Simulation summary

According to LAK ΔSCF on r2SCAN geometries, an O atom (neighbours Ga at 1.89 Å (which has 4 O), Zn at 1.95 Å (4 O), In at 2.30 Å (6 O), In at 2.50 Å (5 O); 3.98 Å from the defect) at an O vacancy (charge +2; the missing O was bonded to 3 In and 1 Zn; nearest metals In at 2.1 Å, Zn at 2.2 Å, In at 2.4 Å, In at 2.9 Å and Ga at 3.0 Å) in non-crystalline InGaZnO4 (remark: not checked against measurements; a learned potential made the glass; without the cell's charged background, about 0.2 eV higher per unit of positive charge) has an O 1s core-level binding energy shift relative to the O average in the defect-free film of 0.25 eV.
According to r2SCAN ΔSCF on HSE06 geometries, an O atom (bonded to 2 Si at 1.61 Å with an angle of 160°; 3.1 Å from the defect's centre; 4.1 Å into the amorphous SiO2 from the interface at the Si face (0001) of 4H-SiC) at a C dangling bond (backed by three Si, a C adatom over a second-layer C) with added F (charge 0; 1.1 Å into the amorphous SiO2 from the interface at the Si face (0001) of 4H-SiC) in a stack of SiO2/4H-SiC (polar faces) (remark: atoms' shifts narrowly missed their lab check; one small model of the interface) has a core-level shift (CLS) of O 1s from its mean binding energy inside the pristine (defect-free) amorphous SiO2 of -0.36 eV.
According to r2SCAN ΔSCF on r2SCAN+rVV10 geometries, an O atom (bonded to H and O; donating an H bond to N) of intact adsorbed H2O2 on bare TiN(100) (coverage 0.86 per nm²) (remark: not checked against measurements; at best metastable, as a reacted form is lower) has a ΔBE(O 1s) vs. O bonded to H and O in H2O2(g), adsorbate-free work function added of -5.91 eV, an initial-state part of the O 1s shift (relative to O bonded to H and O in gaseous H2O2, after adding the adsorbate-free surface's work function) of -0.32 eV and a final-state (screening) part of the O 1s shift (relative to O bonded to H and O in gaseous H2O2, after adding the adsorbate-free surface's work function) of -5.59 eV.
At the HSE06 ΔSCF on r2SCAN+rVV10 geometries level, an O atom (in C3H9AlNO; bonded to C and Al; accepting 2 H bonds from N) of the adsorbed product of the step N-AlMe(OiPr)* + NH3 → N-Al(NH2)(OiPr)* + CH4 (earlier: AlMe2(OiPr) monomer binds at N-H and loses Me as CH4) on AlN(10-10) with coadsorbed NH2 and H, one on each first-layer Al and N atom, respectively (coverage 1.08 per nm²) (remark: not checked against measurements; the product may have lower forms) shows an O 1s BE shift (ref. O bound to C and Al in DMAI vapor) of -1.42 eV.
At the HSE06 ΔSCF on r2SCAN+rVV10 geometries level, an O atom (bonded to H and C; donating an H bond to O) of intact adsorbed CF3COOH on clean (0001)-oriented α-Al2O3 surface (coverage 0.73 per nm²) (remark: not checked against measurements; at best metastable, as a reacted form is lower; a bond of the surface opens) shows an O 1s binding energy shift relative to O bonded to H and C in gas-phase CF3COOH of -4.08 eV.
At the PBEsol ΔSCF on HSE06 geometries level, an O atom (bonded to 3 Al at 1.78 to 1.83 Å; 2.5 Å from the defect's centre; 2.5 Å into the amorphous Al2O3 from the interface) at an O vacancy (charge 0; 3.3 Å into the amorphous Al2O3 from the interface) in a stack of Al2O3/cation-terminated In0.5Ga0.5As(001) (remark: atoms' shifts narrowly missed their lab check; one small model of the interface; the alloy is an ordered stand-in) shows a core-level shift (CLS) of O 1s from its mean binding energy inside the pristine (defect-free) amorphous Al2O3 of 0.19 eV, an initial-state term of the O 1s XPS chemical shift, measured from the mean peak position within the amorphous Al2O3 layer of the model without the defect of 0.52 eV and a final-state relaxation component of the oxygen 1s photoemission shift from the average line inside the amorphous Al2O3 before the defect is introduced of -0.33 eV.
At the HSE06 ΔSCF level, an O atom (bonded to 1 Al at 1.76 Å, 1 Ga at 1.99 Å and 1 In at 2.26 Å; 2.7 Å from the defect's centre; 0.6 Å into the amorphous In3GaZn2O8 from the interface) at an O vacancy (charge 0; 2.8 Å into the amorphous In3GaZn2O8 from the interface) in a stack of amorphous Al2O3 film on amorphous In3GaZn2O8 (remark: atoms' shifts narrowly missed their lab check; one small model of the interface; includes a wider rearrangement of the stack; not converged with the cell's size) shows a ΔE_B(O 1s) relative to the same atom in the defect-free system of -0.18 eV.
According to HSE06 ΔSCF on r2SCAN geometries, an O atom (of a hydroxyl; neighbours Zn at 2.06 Å (which has 5 O), Ga at 2.08 Å (5 O), In at 2.12 Å (6 O); H at 0.997 Å; 1.0 Å from the defect) at interstitial H (charge +1; as a hydroxyl; nearest metals Zn at 2.5 Å, Ga at 2.5 Å, In at 2.6 Å, Ga at 2.7 Å and In at 2.8 Å) in amorphous indium gallium zinc oxide with an atomic ratio of In:Ga:Zn = 2:1:1 (remark: a learned potential made the glass; without the cell's charged background, about 0.2 eV higher per unit of positive charge) has an O 1s core-level binding energy shift relative to the O average in the defect-free film of 1.59 eV.